Computed values

Ag2NbVS4 (P-6m2, #187) by r2SCAN meta-GGA -> largest on-site spin moment (sphere-integrated) 1.07 Bohr magnetons
Na3PtGa3O8 (R-3m) by r2SCAN shifted to the HSE06 gap -> lowest photon energy with direct absorption coefficient α_dir ≥ 1 μm⁻¹ 5.04 eV, calculated absorption edge offset above Eg 0.71 eV, lowest photon energy with direct absorption coefficient α_dir ≥ 10 μm⁻¹ 5.79 eV, direct absorption coefficient at 589 nm 0.00 per μm, theoretical maximum power conversion efficiency of a 0.5 μm thick solar cell from direct absorption 0.0 %
C8H6N2O5W (P-1, #2) by r2SCAN+rVV10 -> avg. Bader vol. (W) 13.3 Å^3, avg. Bader vol. (C) 10.3 Å^3, avg. Bader vol. (O) 18.9 Å^3, avg. Bader vol. (N) 13.3 Å^3, avg. Bader vol. (H) 5.7 Å^3
C11H8Br3O7Re (P-1) by r2SCAN+rVV10 -> H–O nearest-neighbor distance 0.97 Å, H–C nearest-neighbor distance 1.08 Å, C–O nearest-neighbor distance 1.16 Å, first-neighbor distance r(C–C) 1.38 Å, Re–C nearest-neighbor distance 1.88 Å, C–Br nearest-neighbor distance 1.90 Å
BaLaAg2 (Pmn21) by r2SCAN meta-GGA -> orbital-resolved DOS at EF for Ba 5d (eV⁻¹ per Ba atom) 0.98, orbital-resolved DOS at EF for La 5d (eV⁻¹ per La atom) 1.60, orbital-resolved DOS at EF for La 4f (eV⁻¹ per La atom) 0.14, orbital-resolved DOS at EF for Ag 4d (eV⁻¹ per Ag atom) 0.038
Cs2Ag2MgBr6 (R-3m) by r2SCAN+rVV10 -> mh* (ab plane) 1.5 mₑ, hole mass parallel to the c-axis 46 mₑ
Rb2NpI5Cl (I4mm, #107) by HSE06 hybrid DFT -> calculated bandgap energy 2.16 eV
CsIn(SO4)2 (P-3) by r2SCAN meta-GGA -> mh* (ab plane) 6.0 mₑ, hole mass parallel to the c-axis 3.4 mₑ